Computed values

formula; case; functional; remark; result
Si(100)-2×1 fully covered by H–Si–Si–OH dimers with the same orientation along the row; reaction O-H* + HfCp(NMe2)3 → O-Hf(C5H5)(NMe2)2* + HNMe2 (HfCp(NMe2)3 = (cyclopentadienyl)tris(dimethylamido)hafnium), in-plane cell area 1.18 nm²; optB88-vdW//r²SCAN+rVV10; not checked against measurements; "reaction energy with the products still adsorbed, referenced to the separated reactants -1.95 eV; reaction energy to the fully separated products, referenced to the separated reactants -1.42 eV; reaction energy between isolated reactants and isolated products, surface annealed -1.67 eV; energy cost of desorbing the volatile by-product 0.53 eV"
clean (10-10) facet of Ru; "reaction MoO2Cl2 → MoO2Cl* + Cl* at a full inhibitor layer of aniline (bound by aniline → C6H6N* + ½ H2; 3.3 per nm²), in-plane cell area 0.92 nm²"; r²SCAN+rVV10; "not checked against measurements; r2SCAN+rVV10's magnetism here may be an artefact; the inhibitors move aside, over an unknown barrier"; reaction energy with the products still adsorbed, referenced to the separated reactants -0.39 eV
amorphous HfO2 film surface with an areal OH density of 6.7/nm²; reaction MoOCl4 → MoOCl3* + Cl*, in-plane cell area 1.19 nm²; r²SCAN+rVV10; "not checked against measurements; one patch of a glass that a learned potential made; other bonds change too"; energy change from isolated reactants to adsorbed products, surface annealed -2.38 eV
Mo(110)-(2×1)-O (0.5 ML, threefold hollow sites); "reaction [C4H9S]* + Ru(tmm)(CO)3 → [C4H9S]Ru(tmm)(CO)2* + CO (Ru(tmm)(CO)3 = tricarbonyl(trimethylenemethane)ruthenium) at a full inhibitor layer of butanethiol (bound by BuSH → C4H9S* + ½ H2; 5.0 per nm²), less one molecule per cell,, in-plane cell area 1.82 nm²"; r²SCAN+rVV10; "not checked against measurements; the reference layer relaxed to a lower form"; "reaction energy with the products still adsorbed, referenced to the separated reactants 1.29 eV; reaction energy to the fully separated products, referenced to the separated reactants 1.25 eV"
bare Cu(111); "reaction Ru(chd)(CO)3 → Ru(chd)(CO)2* + CO* (Ru(chd)(CO)3 = tricarbonyl(1,3-cyclohexadiene)ruthenium) at a full inhibitor layer of acetylacetone (enol) (bound by Hacac → C5H7O2* + ½ H2; 2.7 per nm²), 1.48 nm² cell"; optB88-vdW//r²SCAN+rVV10; "not checked against measurements; the inhibitors move aside, over an unknown barrier"; reaction energy with the products still adsorbed, referenced to the separated reactants -0.82 eV
clean (100) surface of TiN; "reaction Mo(CO)6 → Mo(CO)5* + CO* at a full inhibitor layer of 1-hexyne (bound by BuCCH → C6H9* + ½ H2; 5.6 per nm²), less one molecule per cell,, in-plane cell area 1.78 nm²"; optB88-vdW//r²SCAN+rVV10; not checked against measurements; reaction energy with the products still adsorbed, referenced to the separated reactants -0.01 eV
amorphous SiO2 film surface with an areal OH density of 4.1/nm²; "reaction [C8H17O3P]H* + Hf(NMe2)4 → [C8H17O3P]Hf(NMe2)3* + HNMe2 (Hf(NMe2)4 = tetrakis(dimethylamido)hafnium) at a full inhibitor layer of octylphosphonic acid (bound by OctPO3H2 + OH* → PC8H18O3* + H2O; 4.1 per nm²), in-plane cell area 1.45 nm²"; HSE06-D3(BJ)//r²SCAN+rVV10; "not checked against measurements; a product has no bond to the surface, and might desorb; one patch of a glass that a learned potential made; the slab has a lower form"; reaction energy with the products still adsorbed, referenced to the separated reactants 1.34 eV
bare W(110); "reaction [C6H6N]* + HfCl4 → Cl* + [C6H6N]HfCl3* at a full inhibitor layer of aniline (bound by aniline → C6H6N* + ½ H2; 2.7 per nm²), 1.48 nm² cell"; optB88-vdW//r²SCAN+rVV10; not checked against measurements; reaction energy with the products still adsorbed, referenced to the separated reactants -1.03 eV
wurtzite-type CoO(0001) surface with a bridging OH coverage of 5.7 nm⁻² (model of the native oxide of Co); "reaction [C4H9O3P]* + Ru(tmm)(CO)3 → [C4H9O3P]Ru(tmm)(CO)2* + CO (Ru(tmm)(CO)3 = tricarbonyl(trimethylenemethane)ruthenium) at a full inhibitor layer of butylphosphonic acid (bound by BuPO3H2 → PC4H10O3* + H*; 2.8 per nm²), less one molecule per cell,, in-plane cell area 1.40 nm²"; HSE06-D3(BJ)//r²SCAN+rVV10; not checked against measurements; "reaction energy with the products still adsorbed, referenced to the separated reactants 0.54 eV; reaction energy to the fully separated products, referenced to the separated reactants 0.65 eV"
amorphous Al2O3 with 7.2 OH per nm²; "reaction O-H* + MoO2(acac)2 → O-MoO2(acac)* + Hacac (MoO2(acac)2 = bis(acetylacetonato)dioxomolybdenum) at a full inhibitor layer of acetylacetone (enol) (bound by Hacac + OH* → C5H7O2* + H2O; 3.6 per nm²), less one molecule per cell,, 1.11 nm² cell"; rev-vdW-DF2//r²SCAN+rVV10; "not checked against measurements; one patch of a glass that a learned potential made; the inhibitors move aside, over an unknown barrier; the slab has a lower form"; "reaction energy with the products still adsorbed, referenced to the separated reactants -0.17 eV; reaction energy to the fully separated products, referenced to the separated reactants 0.08 eV"
dimerized Ge(100)-(2×1) surface saturated with one H atom per dimer atom; reaction Ge-H* + SiCl4 → Ge-Cl* + SiHCl3, in-plane cell area 1.28 nm²; optB88-vdW//r²SCAN+rVV10; not checked against measurements; "reaction energy with the products still adsorbed, referenced to the separated reactants -0.40 eV; reaction energy to the fully separated products, referenced to the separated reactants -0.05 eV; energy cost of desorbing the volatile by-product 0.35 eV"
amorphous WO3 with 4.1 OH/nm² (model of the native oxide on W); "reaction [C2H3O2]* + MoCl5 → Cl* + [C2H3O2]MoCl4 at a full inhibitor layer of acetic acid (bound by AcOH + OH* → C2H3O2* + H2O; 3.4 per nm²), less one molecule per cell,, in-plane cell area 1.46 nm²"; rev-vdW-DF2//r²SCAN+rVV10; "not checked against measurements; one patch of a glass that a learned potential made"; "reaction energy with the products still adsorbed, referenced to the separated reactants -0.65 eV; reaction energy to the fully separated products, referenced to the separated reactants -0.09 eV"
amorphous MoO3 with 4.1 OH per nm² (a model of molybdenum's native oxide); "reaction C4H10O3P* + H2O → BuPO3H2 + OH* at a full inhibitor layer of butylphosphonic acid (bound by BuPO3H2 + OH* → PC4H10O3* + H2O; 3.4 per nm²), 1.46 nm² cell"; HSE06-D3(BJ)//r²SCAN+rVV10; "r2SCAN+rVV10 missed its lab check on layers' densities and losses; one patch of a glass that a learned potential made"; reaction energy to the fully separated products, referenced to the separated reactants 1.27 eV
amorphous Si3N4 with 4.3 NH2 and 4.3 NH per nm²; "reaction Ru(acac)2(CO)2 → RuC12H14O6* (in which the surface's Si-N bond parts; Ru(acac)2(CO)2 = bis(acetylacetonato)dicarbonylruthenium), 2.33 nm² cell"; HSE06-D3(BJ)//r²SCAN+rVV10; "not checked against measurements; its edge-sharing tetrahedra may be unusually reactive; one patch of a glass that a learned potential made; the slab has a lower form"; reaction energy with the products still adsorbed, referenced to the separated reactants -0.80 eV